| compound | symmetry | system | functional | remark | result |
|---|---|---|---|---|---|
| the reaction Al(C2H5)2Cl* → Al(C2H5)Cl* + C2H5* on Al-terminated D023-ZrAl3(110) | - | - | harmonic transition-state theory on RPBE//rev-vdW-DF2 | no saddle was found on the path | log10 of the forward rate constant in s⁻¹ at 200 °C 12.6; log10 of the forward rate constant in s⁻¹ at 300 °C 12.8; log10 of the forward rate constant in s⁻¹ at 400 °C 12.9; lg(k_rev/s⁻¹) at 300 °C, site-normalised, unit coverages 9.1; log10 of the reaction probability per gas-surface collision at 300 °C -1.2 |
| monoclinic gallium oxide | - | Pt dopant on a Ga site, charge -1, on the Ga site with 6 O at 1.94 to 2.07 Å, atom: O with 3 Ga at 1.88 to 2.08 Å and 1 Pt at 2.07 Å, 2.1 Å from the defect | PBEsol ΔSCF on r2SCAN geometries | such values missed their lab check | O 1s XPS chemical shift vs. the equivalent site in the defect-free crystal 0.02 eV; O 1s BE shift referenced to the mean over O sites in the pristine host 0.14 eV |
| HfO2 in the orthorhombic Pbcn structure with 6.25% La on the cation sublattice and 1.56% charge-compensating vacancies on the O sublattice | - | clamped to the polar phase's (111) plane at +1% biaxial strain, in its own lowest orientation, one quasi-random Hf30La2O63 cell | r2SCAN meta-GGA | not checked against measurements | shortest cell edge in the pseudocubic setting 5.035 Å; intermediate axis length of the pseudocubic unit cell 5.233 Å; maximum pseudocubic lattice parameter 5.515 Å |
| Cl-substituted 2H-MoSe2 (P63/mmc, 2.08% of Se replaced, N_Cl = 6.7×10²⁰ cm⁻³) | - | bulk layered crystal, periodic array of neutral dopants, at the undoped r2SCAN+rVV10 lattice, site symmetry 3m, no spin-orbit coupling | HSE06 on r2SCAN+rVV10 geometries | not checked against measurements; another form is close in energy, and other methods may prefer it | energy of the conduction-band valley on the K→H line at 0.25 of its length relative to the CB minimum, undoped host 0.170 eV; E_VBM − Ev(K) in the undoped host 0.272 eV; doping-induced change in the energy separation between the valence band maximum and the valence valley at K -0.011 eV |
| rutile-phase TiO2 containing 1 Gd in place of Ti and 1 F in place of O per 16 formula units | - | lowest arrangement found, stress-free, space group Cm, the ideal rutile cell's axes a ≤ b, single domain at 0 K and fixed strain | DFT (PBEsol) | the same calculation in r2SCAN+rVV10 missed its lab check; the rutile cell can't hold a distortion that may lower it; the cell is polar, so this may be a frozen ferroelectric's response; undoped rutile TiO2 comes out much too soft | smallest principal static dielectric constant εs,min 51.3; intermediate principal static dielectric constant 230; largest principal static dielectric constant 260 |
| interstitial H near the interface of amorphous HfO2 on amorphous In2O3 | - | 2.1 Å into the amorphous HfO2 from interface 1, bonded to 1 O at charge +1, bonded to 2 Hf + 1 In at charge -1 | HSE06 hybrid DFT | one site in one model; one charge is only metastable; not converged with the cell's size; its depth differs with its charge; this method missed its lab check | defect level (+1/-1) above EV of a-In2O3 3.67 eV; CTL (+1/-1) depth below the a-In2O3 CBM -1.63 eV; defect level (+1/-1) above EV of a-HfO2 3.95 eV; CTL (+1/-1) depth below the a-HfO2 CBM 1.60 eV |
| hexagonal lanthanum oxide | P-3m1 | pair made of an O-site vacancy and a Si dopant on a La site, charge +2, spin 1/2, on the O site with 6 La at a mean 2.73 Å, about Cs symmetry, nucleus: La with 7 O at 2.35 to 2.85 Å, 3.81 Å from the atom with the most spin, mean of 2 alike | PBEsol on HSE06 geometries | - | ∫(ρ↑ − ρ↓) dV over the atom's Voronoi cell 0.002 electrons |
| Mo(PF3)4* dissociation to Mo(PF3)3* + PF3* on β-Mo2N(001) (Mo/N termination) | - | - | harmonic transition-state theory on r2SCAN+rVV10//rev-vdW-DF2 | the same calculation in rev-vdW-DF2 missed its lab check on barriers | log10 of the forward rate constant in s⁻¹ at 200 °C 12.3; log10 of the forward rate constant in s⁻¹ at 300 °C 12.4; log10 of the forward rate constant in s⁻¹ at 400 °C 12.5; lg(k_rev/s⁻¹) at 300 °C, site-normalised, unit coverages 11.2 |
| monoclinic hafnium oxide | - | Ag dopant on a Hf site, charge 0, spin 1/2, about C1 symmetry, nucleus: O with 3 Hf at 2.07 to 2.15 Å, 2.68 Å from the atom with the most spin | HSE06 hybrid DFT | - | isotropic ¹⁷O hyperfine constant A_iso -4.17 MHz; anisotropic part b of the ¹⁷O hyperfine interaction (A∥ = a_iso + 2b) -4.33 MHz; oxygen-17 quadrupole coupling constant (QCC) 1.11 MHz; η 0.52; ∫(ρ↑ − ρ↓) dV over the atom's Voronoi cell 0.023 electrons; Ns↑ − Ns↓ in the atom's PAW sphere 0.001 electrons |
| aqueous [Cr(C6H4O2)2(H2O)2]⁻ ion | - | octahedral, quartet, ligand bound by 4 phenolic O; ligand, in any protonation state: catecholate | B3LYP-D4/C-PCM with no outer waters | - | maximum harmonic frequency ω_max 3816 cm^-1 |
| C DB backed by three Si atoms near the interface of SiO2 with the polar faces of 4H-SiC, interface model 3 | - | 0.9 Å into the 4H-SiC from interface 2, the C face, (000-1), of 4H-SiC against SiO2 | r2SCAN meta-GGA | one site in one model; the same calculation in HSE06 failed its lab check | E(0/-1) − EV in terms of the 4H-SiC valence band edge 1.39 eV |
| aqueous [Hg(C2O4)2(H2O)2]²⁻ | - | distorted square pyramidal, singlet, ligand bound by 3 carboxyl O; ligand, in any protonation state: oxalate | ωB97M-V/SMD//B3LYP-D4 with no outer waters | - | intrinsic atomic orbital partial charge on mercury 1.43 e; mean intrinsic atomic orbital charge per oxalate ligand -1.74 e; average net charge per water ligand from IAO population analysis 0.03 e; charge of the most positive hydrogen atom in the intrinsic atomic orbital basis 0.423 e |
| the aqueous cleavage of the Ge-Si bond of Ge(SiH3)(OH)2-SiH3 (a cluster model of SiGe) by water | - | 4 further explicit waters, in pure water, associative path | r2SCAN-D4/SMD//B3LYP-D4 | this method missed its lab check; in ωB97M-V/SMD it lies below a neighboring minimum, so is no barrier from that side | G_rel of the 1st TS (Ge–O formation with 2-fold H transfer, 25 °C, separated reactants as reference) 65.8 kJ mol⁻¹ |
| hydroxylated (0001) surface of α-Al2O3 with a bridging OH density of 15.3 nm⁻² | - | N atom (in a molecule with no bond to the surface; bonded to C and W; one of 2 alike) of intact adsorbed W(NtBu)2(NMe2)2, coverage 0.73 per nm² | HSE06 ΔSCF on r2SCAN+rVV10 geometries | not checked against measurements | core-level N 1s binding-energy shift (relative to N bonded to C and W in gaseous W(NtBu)2(NMe2)2) -0.61 eV |
| single Zn adatom on α-cristobalite SiO2(101) with 4.9 F per nm² | - | unreacted with the surface | r2SCAN+rVV10 | this method missed its lab check | energy required to remove the adatom from the surface to vacuum as a free atom 0.14 eV |
| amorphous InGaZnO4 surface carrying 6.9 × 10¹⁴ OH/cm² | - | band of the bend of OH bonded to Ga and In (the highest in wavenumber of 4 such; one mode per cell) at the reacting site before the step O-H* + WF6 → O-WF5* + HF, 1.2 nm² cell | DFT (PBEsol) | not checked against measurements; one small patch, and a learned potential made the glass | IR intensity per cell with the field normal to the surface 5.7 km/mol |
| t-HfO2 (101) slab in vacuum (P42/nmc, 6 cation layers) | - | indexed on a 3.6 × 3.6 × 5.2 Å cell, bare, doped with 1 Ca for Hf and 1 O vacancy per 45 Å² cell, dopants in the outermost cation layer | r2SCAN+rVV10 | not checked against measurements; includes the doped film's leaving its phase | average bond-vector change from doping in cation layer 1, counting from the doped side 0.49 Å; average bond-vector change from doping in cation layer 2, counting from the doped side 0.48 Å; average bond-vector change from doping in cation layer 3, counting from the doped side 0.49 Å; average bond-vector change from doping in cation layer 4, counting from the doped side 0.49 Å; average bond-vector change from doping in cation layer 5, counting from the doped side 0.50 Å; average bond-vector change from doping in cation layer 6, counting from the doped side 0.48 Å |
| m-Hf0.5Zr0.5O2 (111) slab in vacuum (P21/c, 5 cation layers) | - | Hf and Zr in alternate planes, with 3 NH3 taken up on each face per 49 Å² cell | PBEsol on r2SCAN+rVV10 geometries | not checked against measurements | surface energy γ (mean of both faces, relative to the crystal and free NH3 at 0 K) 0.33 J/m²; ΔE vs. bulk m-phase (P21/c) and free NH3 at 0 K 100.6 meV per cation |
| reaction MoH2Cp2* + H* → MoHCp2* + H2* on Si-terminated tetragonal MoSi2(112) precovered with 7.3 H per nm² | - | 1.65 nm² cell | rev-vdW-DF2 | this method missed its lab check on clean surfaces' barriers; the clean surface's value is doubtful; the clean surface's cell may differ in width | change in transition-state energy from the clean surface, with both energies relative to the gas 0.27 eV |
| β-Si3N4(0001) with surface densities of 6.0 nm⁻² for NH2 and 6.0 nm⁻² for NH | - | band of the Si-N stretch of NH2 bonded to Si (mixed with the motion of the slab's own bonds; 9 modes per cell), 1.5 nm² cell | rev-vdW-DF2 | not checked against measurements | IR intensity per cell with the field normal to the surface 170 km/mol |
| Cu at the Σ3 (111)[1-10] symmetric tilt grain boundary in bcc Ta | - | substituting on the most open Ta site, one solute atom per 0.76 nm² | r2SCAN meta-GGA | this method missed its lab check | segregation energy ΔE_seg from a bulk Ta substitutional site (negative if bound) 0.82 eV |
| amorphous multicomponent oxide with In, Ga and Zn cations in a mole ratio of 2:3:1 | - | O atom (of a hydroxyl; neighbours In at 2.19 Å (which has 6 O), In at 2.20 Å (6 O), In at 2.32 Å (5 O); H at 1.005 Å; 1.01 Å from the defect) at interstitial H (charge +1; as a hydroxyl; nearest metals Ga at 2.6 Å, Zn at 2.6 Å, In at 2.7 Å, In at 2.7 Å and In at 2.7 Å) | HSE06 ΔSCF on r2SCAN geometries | a learned potential made the glass; the structure isn't a minimum in HSE06; includes a lasting rearrangement of the glass; without the cell's charged background, about 0.2 eV higher per unit of positive charge | ΔBE(O 1s) relative to the O mean in the defect-free film 0.90 eV |
| MgZn3Se4 | P-43m | Co dopant on a Mg site, an ordered alloy, with the pure elements as reservoirs | r2SCAN with HSE06 band edges | not checked against measurements | E_form (EF at midgap) 2.26 eV; stable charge state q at midgap EF 0.00 e |
| the reaction Mo(C6H6)2* → Mo(C6H6)* + C6H6* on Mo(321) precovered with 10.8 H per nm² | - | 1.67 nm² cell | harmonic transition-state theory on optB88-vdW//rev-vdW-DF2 | the same calculation in rev-vdW-DF2 missed its lab check on clean surfaces' barriers; no saddle, and the path may rise further; may be too fast, as any rise to the separated fragments isn't counted | log10 of the reactive sticking probability at 300 °C, assuming no blocking by the layer 0.0 |
| H–Si(100)(2×1) with one Si–H bond per dimer atom | - | band of the antisymmetric deformation of CH3 bonded to Al (4 modes per cell) at the reacting site after the step Si-H* + AlMe3 → Si-AlMe2* + CH4, 1.2 nm² cell | DFT (PBEsol) | not checked against measurements; the product may have lower forms | IR intensity per cell with the field normal to the surface 4.7 km/mol |
| oxygen adatom on niobium (110) | - | - | transition-state theory on r2SCAN+rVV10 | this method missed its lab check on barriers | hopping rate per path in the easiest direction at 25 °C 920 s⁻¹; hopping rate per path in the easiest direction at 100 °C 90000 s⁻¹; hopping rate per path in the easiest direction at 250 °C 1.6e+07 s⁻¹; hopping rate per path in the easiest direction at 400 °C 3e+08 s⁻¹ |
| a-GaZnO (Ga:Zn = 5:1) | - | O atom (bonded to 2 Ga and 1 Zn; 3.78 Å from the defect) at interstitial H (charge -1; as H on metal; nearest metals Ga at 1.6 Å, Ga at 2.7 Å, Ga at 3.2 Å, Ga at 3.2 Å and Zn at 3.4 Å) | HSE06 on r2SCAN geometries | such values missed their lab check; a learned potential made the glass; usually not the lowest form at this charge; includes a lasting rearrangement of the glass | C_Q (e²qQ/h) of ¹⁷O 4.96 MHz |
| cubic yttrium oxide | Ia-3 | pair made of an Y-site vacancy and a N dopant on an O site, charge -3, spin 1/2, on the Y site with 6 O at a mean 2.28 Å, about C1 symmetry, nucleus: Y with 1 N at 2.23 Å and 5 O at 2.23 to 2.43 Å, 2.23 Å from the atom with the most spin | r2SCAN on HSE06 geometries | - | ∫(ρ↑ − ρ↓) dV over the atom's Voronoi cell -0.001 electrons |
| intermediate of the gas-phase ligand exchange Ta((CH3)3CN)(N(CH3)2)3 + SiH2Cl2 → Ta((CH3)3CN)(N(CH3)2)2Cl + SiH2ClN(CH3)2 | - | singlet, with both the old and the new bonds | ωB97X-D3(BJ) | - | Si-N internuclear distance for the bond formed in going from reactants to products 1.95 Å; Mayer bond order (MBO) of the Si–N bond created during the reaction 0.66 |
| the reaction SiH3CH3* → SiH2CH3* + H* on Si-terminated NbSi2(10-12) precovered with 9.1 Cl per nm² | - | 1.53 nm² cell | rev-vdW-DF2 | this method missed its lab check on clean surfaces' barriers; the layer has a lower arrangement that the search missed; the surface itself rearranges; the layer rearranges into a higher form than its reference, and a lower one may exist; the search may have missed a lower arrangement of the layer; may include a further rebuilding of the surface; the barrier may be far too high, as the top wasn't joined to the reactant; getting through the layer probably has a higher barrier; no saddle, as the path falls straight to the products | apparent activation energy along the proposed path, relative to the reactant in the gas phase 0.07 eV |
| dinickel silicide | Pnma | Mo dopant on a Si site | optB86b-vdW on r2SCAN geometries | not checked against measurements | heat of solution of molybdenum (references: bulk Mo and bulk Si) 2.73 eV |
| Ni3Si | Pm-3m | Rh on Ni's site, rich limits set by the pure elements or spontaneous vacancies, ignoring other compounds | PBEsol on r2SCAN geometries | not checked against measurements | defect formation energy of dissolved Rh, Ni-rich chemical potentials, bulk Rh reference 0.29 eV; defect formation energy of dissolved Rh, Si-rich chemical potentials, bulk Rh reference -0.42 eV |